Calculated properties

ordered Hf0.5Zr0.5O2 [Pc], oxygen-site fluorine, polar orthorhombic phase, Hf and Zr in alternate (001) planes, charge 0, spin 1/2, on the O site with 1 Hf and 2 Zr at a mean 2.11 Å, about C1 symmetry, nucleus: Zr with 6 O at 2.11 to 2.39 Å and 1 F at 2.20 Å, with the most spin by PBEsol on HSE06 geometries (remark: hardly checked against measurements for such a metal; the orbital term is left out, and may be large; the isotropic part lacks core polarization) → ⁹¹Zr anisotropic hyperfine coupling constant b (A∥ = a + 2b) -11.3 MHz
monoclinic zirconium(IV) oxide, oxygen vacancy defect adjacent to a hydrogen interstitial, charge -2, spin 1/2, on the O site with 4 Zr at a mean 2.21 Å, about C1 symmetry, nucleus: Zr with 6 O at 2.08 to 2.27 Å, 3.44 Å from the atom with the most spin by PBEsol on HSE06 geometries (remark: hardly checked against measurements for such a metal; the orbital term is left out, and may be large; the isotropic part lacks core polarization) → ⁹¹Zr anisotropic hyperfine coupling constant b (A∥ = a + 2b) -4.91 MHz